DFT results

ordered Ba0.5Sr0.5Al4 in Cmmm, #65, +1.6% axial strain along [100] at fixed cross-section by HSE06 -> calculated band gap Eg 0.00 eV
ordered Al0.5Ga0.5N in P-6m2, #187 by GW (G0W0 from PBE) -> calculated band gap Eg 2.78 eV